{"compound": "BaPt2BiSb", "space_group": "P21/m", "method": "mBEEF", "remark": "doubtful: it includes the strain energy of another functional's geometry", "formation enthalpy [eV per atom]": -0.86}